Simulation summary

When a Ge dopant on an Al site neighboring a Si dopant on an Al site (GeAl–SiAl) in wurtzite aluminum nitride [P63mc] (charge -1, spin 1/2, about Cs symmetry) is calculated with DD-PBE0 on HSE06 geometries (remark: this charge is never the stable one), the summed spin population Σρ(Al) is 0.22 electrons, the summed spin population Σρ(Ge) is 0.44 electrons, the summed spin population Σρ(N) is 0.33 electrons and the summed spin population Σρ(Si) is 0.01 electrons.
When Mg on Al's site next to Y on Al's site in alpha-Al2O3 [R-3c] (charge +1, spin 1, about C1 symmetry) is calculated with DFT-HSE06, the summed spin population Σρ(Al) is -0.04 electrons, the summed spin population Σρ(Mg) is 0.00 electrons, the summed spin population Σρ(O) is 2.02 electrons and the summed spin population Σρ(Y) is 0.01 electrons.